DFT results

HfInS in No. 129
functional: PET-OMAD-S (machine-learned potential)
ΔEf: -0.77 eV per atom